formula & space group & case & functional & calculated E$_{g}$ (direct) [eV] & experiment \\
\hline
PbP$_{2}$Te$_{4}$ & R$\bar{3}$m, no. 166 & - & HSE06 & 0.832 & - \\
Zr$_{3}$N$_{4}$ & R$\bar{3}$m, no. 166 & - & HSE06 & 2.067 & Zr3N4 (cubic Th3P4 type, I-43d): band gap = 1.6 eV (direct; spectroscopy combined with theory, soft X-ray spectroscopy) \\
Sr3Ca3SnS8 & R-3m & +3% uniaxial strain along [11-20], other dimensions held & HSE06 & 2.067 & - \\
K2LiSb & F-43m & - & PBEsol & 1.172 & - \\